First-principles data

| compound | symmetry | case | method | remark | result |
|---|---|---|---|---|---|
| zinc-blende GaAs | F-43m | Pt migration by the interstitial mechanism, path: the lowest for long-range travel, charge 0 | HSE06 | the same calculation in r2SCAN missed its lab check | pressure derivative of the migration barrier, dE_m/dP -1.7 Å³; dE_m/dε for in-plane biaxial strain, (001) plane (ε > 0 in tension, min. over orientations) 5 meV/%; strain derivative of the migration barrier for biaxial strain in the (001) plane (tensile positive), maximum over orientations 17 meV/%; min. dE_m/dε over orientations (uniaxial stress ∥ [110], tensile ε > 0) -10 meV/%; maximum strain derivative of the migration barrier over orientations, uniaxial stress along [110] (tensile strain positive) 27 meV/% |
| F/Mo(110) at a coverage of 4.8 atoms/nm² | - | recoil ejection of Mo from the surface, kick along the outward normal to the Mo atom, which has 10 Mo-Mo and 2 Mo-F bonds to the surface and lies 1.37 Å below the highest atom, 0.84 nm² cell at 0 K | RPBE on r²SCAN geometries | the same calculation in r2SCAN missed its lab check on differences between elements' cohesive energies | unrelaxed removal energy of neutral Mo (all atoms fixed) 6.56 eV |
| gas-phase reaction MoCp2 + SiF(OH)(OSiH3)2 → MoH(OSiF(OSiH3)2)Cp2 | - | second reactant: a molecular model of a silanol beside a fluoride; surface modeled: silica | ωB97X-D3(BJ) | - | Δ‡S at 298 K and 1 bar (triplet path, vs. separated reactants) -211.5 J/(mol K); ΔE$_{ZPE}$ (triplet TS minus separated reactants) -0.6 kJ/mol |
| the aqueous cleavage of the Ga-As bond of Ga(OH)2(H2O)-AsH2 (a cluster model of GaAs) by water | - | 1 further explicit water, in pure water, hydrolysis | LC-ωPBE-D3(BJ)/SMD//B3LYP-D4 | this method missed its lab check; includes the metal's uptake of water; the metal may hold too few waters | ΔG‡_TS2 vs. infinitely separated reactants, Ga-O formation with Ga-As scission, 25 °C 37.8 kJ/mol |
| c-Si | - | Bi substitutional adjacent to the Si self-interstitial, net spin 1 μB at charge 0 and 0 μB at charge -1 | r2SCAN | it has rearranged away from the named sites | mass-weighted lattice relaxation ΔQ between the 0 and -1 charge states 0.82 amu^½ Å; largest atomic displacement between the 0 and -1 charge states 0.05 Å |
| reaction Cu(hfac)(cod)(g) + 8/3 NH3(g) → Cu(s) + cod(g) + 3/2 C2H2(g) + 2 CO(g) + 4/3 N2(g) + 6 HF(g) | - | cod: 1,5-cyclooctadiene, hfac: hexafluoroacetylacetonate | RPBE//rev-vdW-DF2 | this method missed its lab check, putting depositions too far uphill | ZPE-uncorrected reaction energy (electronic energies only) 2.79 eV; Gibbs free energy of reaction at 200 °C and 1 bar partial pressure of each gas -3.93 eV; Gibbs free energy of reaction at 300 °C and 1 bar partial pressure of each gas -5.19 eV; Gibbs free energy of reaction at 400 °C and 1 bar partial pressure of each gas -6.45 eV |
| dried non-crystalline SiO$_{2}$ with strained, surface-exposed Si and free OH at an areal density of 1.4 nm⁻² | - | C atom (bonded to H, 2 C and Zr; one of 5 alike) of intact adsorbed ZrCp(NMe2)3, coverage 0.69 per nm² | HSE06 ΔSCF on r²SCAN+rVV10 geometries | not checked against measurements; one small patch, and a learned potential made the glass; the surface is metastable, as it has a lower form; partly dissociated, with a bond stretched by over 18%; at best metastable, as a reacted form is lower | ΔE$_{B}$(C 1s) relative to C(H, 2 C, Zr) in gaseous ZrCp(NMe2)3 1.37 eV |
| amorphous In-Ga oxide (In:Ga = 1:2) | - | O atom (bonded to 1 In and 2 Ga; 3.83 Å from the defect) at interstitial H (charge -1; as H on metal; nearest metals Ga at 1.8 Å, In at 2.0 Å, In at 2.7 Å, Ga at 3.2 Å and In at 3.4 Å) | HSE06 on r²SCAN geometries | such values missed their lab check; a learned potential made the glass; usually not the lowest form at this charge; the sign means little, as η is near 1 | nuclear quadrupole coupling constant C_Q of ¹⁷O 5.01 MHz |
| intermediate along the aqueous pathway breaking the Si–N bond of the Si3N4 model cluster SiH(OH)$_{2}$-NHSiH$_{3}$ with anionic H$_{2}$F$_{3}$⁻ | - | 3 further explicit waters, etchant at 1 mol/L, associative path; at this point: adduct | ωB97M-V/SMD//B3LYP-D4 | - | Si(central)–N(leaving) Wiberg index 0.32; q$_{IAO}$(central Si) 1.65 e; leaving N atom charge (IAO) -0.95 e; Wiberg index of the Si–F bond just formed 0.51 |
| diamond (Fd-3m) with 1.56% of the C atoms replaced by Tl (2.8×10²¹ cm⁻³) | - | periodic array of neutral dopants, at the undoped r2SCAN lattice, no spin-orbit coupling | TASK on r²SCAN geometries | not checked against measurements; one dopant per cell can't show mixed charge states | host-band free-carrier count per dopant 0.00 |
| near-interface Ga vacancy, SiO$_{2}$ on (1$\bar{1}$00) GaN | - | 3.4 Å into the GaN from interface 2, at a site bonded to 4 N | HSE06 | one site in one model; the defect moves or rebonds away from this site; this method missed its lab check | Fermi-contact term A$_{iso}$ for N-14, atom of highest spin density, q = +4 34.2 MHz |
| (CH3)3CNH2 adsorbed on Ir(111) precovered with 7.8 CO per nm² | - | 1.03 nm² cell | RPBE//rev-vdW-DF2 | the same calculation in rev-vdW-DF2 missed its lab check on clean surfaces; the layer rearranges into a higher form than its reference, and a lower one may exist | adsorption energy, with more negative values meaning stronger binding 1.14 eV; change in adsorption energy relative to the clean surface (positive = weaker binding) 1.56 eV |
| the reactant complex of the gas-phase abstraction Ta(CH3)3Cl2 + CH3 → Ta(CH2)(CH3)2Cl2 + CH4 | - | doublet | ωB97X-D3(BJ) | - | S$_{rel}$ (298 K, 1 bar, separated reactants as zero) -124.2 J/(mol K); additional inter-reactant Ta–C bond distance 3.05 Å; Ta-C MBO (additional reactant–reactant bond) 0.24; Hirshfeld charge of the first reactant fragment -0.10 e; sum of atomic spin populations over the first reactant 0.14 |
| H elimination from adsorbed Rh(hfac)(CO)$_{2}$, Rh(hfac)(CO)$_{2}$* → Rh(CF$_{3}$C(O)CC(CF$_{3}$)O)(CO)$_{2}$* + H*, on Rh(111) at an B precoverage of 23.5 nm⁻² | - | 1.57 nm² cell, hfac: hexafluoroacetylacetonate | harmonic transition-state theory on RPBE//rev-vdW-DF2 | the surface itself rearranges; the layer has a lower arrangement that the search missed; the barrier may be too high, as the path starts above the reactants' lowest state; the layer rearranges into a higher form than its reference, and a lower one may exist; the search may have missed a lower arrangement of the layer; only an estimate, as no saddle converged; may be too fast, as any rise to the separated fragments isn't counted | base-10 logarithm of the forward reaction rate constant in s⁻¹ at 200 °C -6.6; base-10 logarithm of the forward reaction rate constant in s⁻¹ at 300 °C -2.9; base-10 logarithm of the forward reaction rate constant in s⁻¹ at 400 °C -0.3 |
| formation of SiH$_{2}$Cl* and H* from SiH$_{3}$Cl* on the Co/Si-terminated CoSi(100) slab with Cl preadsorbed at an areal density of 8.5 nm⁻² | - | 1.17 nm² cell | harmonic transition-state theory on RPBE//rev-vdW-DF2 | the surface itself rearranges; the layer rearranges into a higher form than its reference, and a lower one may exist | log10 of the backward rate constant in site⁻¹ s⁻¹ at 300 °C and unit coverages 8.8 |
| gaseous Cr(C2Me2)(CO)4⁺ | - | doublet, cation of: (2-butyne)tetracarbonylchromium | PBE0-D3(BJ)//ωB97X-D3(BJ) | - | quartet-state electronic energy with respect to the doublet state 0.45 eV |